Compound	Space group	System	Theory	Mean electron effective mass [electron masses]
CaLa2S4	I-42d	-	r2SCAN	0.68
Mg3ZnSn2O8	R-3m	+1.6% uniaxial strain along [0001]	PBEsol	0.24